DFT results

Q: What does rev-vdW-DF2 give for CH3N(ads) on Ru(10-15)?
A: The net Bader charge on the adsorbate is -0.57 e, the work function change on adsorption (one adsorbate per 1.35 nm²) is -0.28 eV and the highest harmonic wavenumber of the adsorbate is 2984 cm-1.

Q: What does r2SCAN+rVV10 give for (2,4-dimethylpentadienyl)(ethylcyclopentadienyl)ruthenium adsorbed on bare Mo(110) (associative (non-dissociative) adsorption at 0.89 nm⁻²) (remark: partly dissociated, with a bond stretched by over 18%)?
A: The net Bader charge on the adsorbate is -2.08 e and the work function change on adsorption is -1.46 eV.

Q: What does rev-vdW-DF2 give for Cu(CF3C(O)CC(CF3)O)(vtms) adsorbed on Cu(111) (vtms: vinyltrimethylsilane, SiC5H12) (remark: some starts fell apart, so it may be short-lived)?
A: The net Bader charge on the adsorbate is -0.75 e, the work function change on adsorption (one adsorbate per 1.41 nm²) is -0.22 eV and the highest harmonic wavenumber of the adsorbate is 3083 cm-1.

Task: estimate the r2SCAN+rVV10 result for NEt3 adsorbed on dried amorphous SiO2, with strained, exposed Si and 1.4 free OH per nm² (associative (non-dissociative) adsorption at 0.69 nm⁻²) (remark: one small patch, and a learned potential made the glass; the surface is metastable, as it has a lower form).
Answer: net Bader charge on the adsorbate 0.08 e and vacuum level shift on adsorption -1.14 eV

Q: What does r2SCAN+rVV10 give for GaEt3 adsorbed on amorphous Al2O3 with 7.2 OH per nm² (associative (non-dissociative) adsorption at 0.90 nm⁻²) (remark: one small patch, and a learned potential made the glass; the surface is metastable, as it has a lower form)?
A: The net Bader charge on the adsorbate is -0.04 e and the vacuum level shift on adsorption is 0.34 eV.

Q: What does rev-vdW-DF2 give for RhH adsorbed on Al/Rh-terminated RhAl(110)?
A: The net Bader charge on the adsorbate is -1.05 e, the work function change on adsorption (one adsorbate per 1.01 nm²) is -0.19 eV and the highest harmonic wavenumber of the adsorbate is 1224 cm-1.

Task: estimate the r2SCAN+rVV10 result for BF3 adsorbed on β-Si3N4(0001) with 6.0 F and 6.0 NH per nm² (coverage 0.67 per nm², intact).
Answer: net Bader charge on the adsorbate -0.01 e and vacuum level shift on adsorption 0.03 eV

Task: estimate the r2SCAN+rVV10 result for W(CO)6 on clean Ir(111) (associative (non-dissociative) adsorption at 0.98 nm⁻²) (remark: at best metastable, as a reacted form is lower in r2SCAN+rVV10).
Answer: net Bader charge on the adsorbate -0.44 e and work function change on adsorption -0.30 eV

Task: estimate the rev-vdW-DF2 result for CCHC adsorbed on O-precovered Rh(111) with 7.9 O atoms per nm² (A = 1.01 nm²) (remark: the layer rearranges into a higher form than its reference, and a lower one may exist; the search may have missed a lower arrangement of the layer).
Answer: net Bader charge on the adsorbate -0.47 e, work function change on adsorption -0.45 eV and highest harmonic wavenumber of the adsorbate 3054 cm-1

Q: What does rev-vdW-DF2 give for CH3C on Al/Ni-terminated NiAl(110)?
A: The net Bader charge on the adsorbate is -1.30 e, the work function change on adsorption (one adsorbate per 0.94 nm²) is -0.25 eV and the highest harmonic wavenumber of the adsorbate is 2958 cm-1.

Q: What does r2SCAN+rVV10 give for RuCp2 adsorbed on hydroxylated monoclinic HfO2(-111), with 2.3 terminal OH, 2.3 bridging OH and 2.3 H2O per nm² (associative (non-dissociative) adsorption at 0.76 nm⁻²)?
A: The net Bader charge on the adsorbate is 0.05 e and the vacuum level shift on adsorption is -0.66 eV.

Task: estimate the r2SCAN+rVV10 result for MoOCl4 adsorbate on TiN(111) capped with a saturated NH layer in place of the next N layer (associative (non-dissociative) adsorption at 1.08 nm⁻²) (remark: an idealized termination).
Answer: net Bader charge on the adsorbate -0.85 e, work function change on adsorption 3.01 eV and magnitude of the adsorbate's Hirshfeld spin moment 0.98 μB

Task: estimate the rev-vdW-DF2 result for CH2 adspecies on the Si termination of tetragonal MoSi2(112).
Answer: net Bader charge on the adsorbate -1.21 e, work function change on adsorption (one adsorbate per 1.24 nm²) -0.15 eV and highest harmonic wavenumber of the adsorbate 3010 cm-1

Q: What does r2SCAN+rVV10 give for SiCl4 on unpassivated Si(111) (2×2) with adatoms and rest atoms (associative (non-dissociative) adsorption at 0.65 nm⁻²) (remark: at best metastable, as a reacted form is lower in r2SCAN+rVV10)?
A: The net Bader charge on the adsorbate is -0.07 e and the vacuum level shift on adsorption is -0.05 eV.

Q: What does rev-vdW-DF2 give for PH2 on Al/Co-terminated CoAl(110)?
A: The net Bader charge on the adsorbate is -0.31 e, the work function change on adsorption (one adsorbate per 0.91 nm²) is -0.23 eV and the highest harmonic wavenumber of the adsorbate is 2244 cm-1.

Q: What does r2SCAN+rVV10 give for SiMe4 adsorbed on hydroxylated hexagonal La2O3(0001), with 10.0 OH per nm² (associative (non-dissociative) adsorption at 0.83 nm⁻²) (remark: one of several forms of this termination; the surface is metastable, as it has a lower form)?
A: The net Bader charge on the adsorbate is -0.02 e and the vacuum level shift on adsorption is -0.02 eV.